Simulation summary

According to GGA-PBEsol, LuOPV in Pmma (using the LuVAsO cell parameters) has a magnetic moment per atom of 0.00 μB per atom. At the LDA level, Cu2Nb in Fd-3m shows a magnetic moment per atom of 0.00 μB per atom. At the HSE level, FrMnP in P4/nmm shows a magnetic moment per atom of 0.00 μB per atom. According to r²SCAN, KO3Ru in P2_1/m has a magnetic moment per atom of 0.20 μB per atom. At the LDA level, HfTe4V2 in Cm shows a magnetic moment per atom of 0.00 μB per atom. At the LDA level, Ag4Fe2Sn2Se7S in Pm shows a magnetic moment per atom of 0.00 μB per atom. At the rMS-RPBEl level, ZrWCoSi2 in I-4m2 (+3% biaxial strain in the (001) plane) shows a magnetic moment per atom of 0.33 μB per atom. According to r2SCAN-L, WIrCoCu in F-43m has a magnetic moment per atom of 0.28 μB per atom.